Calculated properties

BiCrO3 (P-1) by r2SCAN+U -> bulk modulus K 88 GPa
orthorhombic NdAsSe (Pnma) by r2SCAN+rVV10 -> bulk modulus K 77 GPa
orthorhombic BaMn2VO4(AsO4) (Ibca) by r2SCAN+U -> bulk modulus K 88 GPa
ZnC2 (P42/mnm) by r2SCAN -> bulk modulus K 84 GPa
monoclinic Ca2FeOsO6 (P21/m) by r2SCAN+U -> bulk modulus K 176 GPa
cubic GaN (Fm-3c) by r2SCAN -> bulk modulus K 123 GPa [expt.: GaN (4-coordinated): bulk modulus 189 GPa]
monoclinic Ti2O3(TeO3) (P21/c) by r2SCAN+rVV10 -> bulk modulus K 61 GPa
Cs2Rb3KTa2O8 (R3) by r2SCAN -> bulk modulus K 20 GPa